First-principles data

(110) RhB3S3 surface (Cm) by r²SCAN (remark: may be polar) => surface energy 1.08 J/m2